tetragonal W₅Si₃ (110)/cubic Ag (110) stack; r²SCAN+rVV10; work of separation: 2.59 J/m²; shortest distance across: 2.65 Å; contact potential: 0.367 eV
hexagonal NbSe₂ (0001)/rhombohedral MoS₂ (0001) stack; r²SCAN+rVV10 (remark: this method failed a lab check: work of separation); work of separation: 0.315 J/m²
orthorhombic La₂TiO₅ (100)/tetragonal BaTiO₃ (100), coincidence cell 3; r²SCAN+rVV10 with HSE06 band edges; valence offset (film less substrate): 0.383 eV; conduction offset (film less substrate): 2.19 eV
rock-salt TiN [No. 225], partner: Zn(0001), face: (0 0 1); r²SCAN+rVV10; work of adhesion to Zn(0001) by r2SCAN+rVV10: 1.09 J/m²; wetting ratio with Zn(0001) by r2SCAN+rVV10: 0.92; energy of the interface with Zn(0001) by r2SCAN+rVV10: 1.29 J/m²
trigonal AgScSe₂ (101̄2) covered by cubic Ag (111), coincidence cell 3; r²SCAN+rVV10 with HSE06 band edges (remark: this method failed a lab check: a barrier's change between two metals on one substrate); electron barrier: 0.390 eV; hole barrier: 0.961 eV
cubic NbO (110)/tetragonal AgInS₂ (101) stack; r²SCAN+rVV10; shortest distance across: 2.38 Å; interface dipole: -2.80 eV
P4/mmm TiAl(110) on R-3m Ba2NF(0001), fit 2; r²SCAN+rVV10 with HSE06 band edges (remark: this method failed a lab check: a barrier's change between two metals on one substrate); electron barrier: 1.10 eV; hole barrier: 0.736 eV
tetragonal AcOCl (001) covered by monoclinic HfTe₃ (001); r²SCAN+rVV10 with HSE06 band edges (remark: this method failed a lab check: a barrier's change between two metals on one substrate); electron barrier: 2.97 eV; hole barrier: 2.73 eV
tetragonal Ba₂ZrO₄ (001) covered by orthorhombic NbB (001); r²SCAN+rVV10 with HSE06 band edges (remark: this method failed a lab check: a barrier's change between two metals on one substrate); electron barrier: 0.207 eV; hole barrier: 4.40 eV
cubic Nb₃Au (100)/cubic Cu (100) stack; r²SCAN+rVV10; work of separation: 3.83 J/m²; shortest distance across: 2.52 Å; contact potential: 0.0761 eV
tetragonal BiOI (001)/cubic KMgF₃ (100); r²SCAN+rVV10 with HSE06 band edges; valence offset (film less substrate): 2.24 eV; conduction offset (film less substrate): -5.55 eV
I4/mmm TiAl3(001) on Fm-3m SnF3(100); r²SCAN+rVV10; shortest distance across: 1.88 Å; interface dipole: -0.852 eV
junction between InP and In₀.₃₇₅Al₀.₁₂₅Ga₀.₅As on a (001) InP substrate; HSE06+SOC; electron barrier from the first layer into the second: -0.112 eV; hole barrier from the first layer into the second: -0.429 eV; calculated first layer's gap: 1.38 eV; calculated second layer's gap: 0.843 eV
cubic K₃OI (110)/orthorhombic Ca₃AsN (100) stack; r²SCAN+rVV10; work of separation: 0.819 J/m²; shortest distance across: 2.12 Å; interface dipole: -1.55 eV
tetragonal SnO (001)/orthorhombic SrBi₂Ta₂O₉ (100) stack; r²SCAN+rVV10; work of separation: 0.481 J/m²; shortest distance across: 2.76 Å; interface dipole: -1.19 eV
TiO₂ (112) [I4₁/amd]/tetragonal SrTiN₂ (001) stack; r²SCAN+rVV10; work of separation: 0.935 J/m²; shortest distance across: 2.48 Å; interface dipole: 2.42 eV
Sb (0001) bonded to La₂O₃ (0001) (A-type sesquioxide type); r²SCAN+rVV10 (remark: this method failed a lab check: a work of adhesion's change between two substrates); work of separation: 0.320 J/m²; work of adhesion (at most twice the metal's surface energy): 0.325 J/m²; contact angle: 85.4 degrees
cubic YPtSb (110)/tetragonal SnO₂ (110) stack, coincidence cell 3; r²SCAN+rVV10; work of separation: 2.08 J/m²; shortest distance across: 2.09 Å; interface dipole: -2.00 eV
I41/amd ZrSiO4(100) on Fd-3m Si(111); r²SCAN+rVV10; shortest distance across: 1.78 Å
hexagonal NbB₂ (0001)/cubic LaRh₂ (111) stack; r²SCAN+rVV10; work of separation: 4.30 J/m²; shortest distance across: 2.24 Å; contact potential: 3.36 eV
tetragonal AlInP₂ (100) [zincblende (110)]/InSe (0001) [P6₃/mmc] stack; r²SCAN+rVV10; work of separation: 0.209 J/m²; shortest distance across: 3.36 Å; interface dipole: 0.0672 eV
trigonal Ti₂O (0001)/cubic CoSi₂ (111) stack, coincidence cell 2; r²SCAN+rVV10; work of separation: 4.49 J/m²; shortest distance across: 2.45 Å; contact potential: -0.385 eV
Fm-3m SnTe(110) on I4/mmm Cs2HgO2(001), fit 2; r²SCAN+rVV10; work of separation: 0.391 J/m²; shortest distance across: 2.13 Å; interface dipole: 3.26 eV
cubic TaC (100)/cubic Nb₃Au (100) stack; r²SCAN+rVV10; work of separation: 3.28 J/m²; shortest distance across: 2.30 Å; contact potential: -0.754 eV